crystal  case  method  remark  quadrupolar coupling constant of ⁹¹Zr [MHz]  EFG asymmetry (V_xx − V_yy)/V_zz
baddeleyite (zirconium oxide)  native Zr interstitial (Zr_i), charge -1, spin 1/2, about C1 symmetry, nucleus: Zr with 7 O at 2.04 to 2.34 Å, 4.19 Å from the atom with the most spin  HSE06  not checked against measurements  -21.9  0.26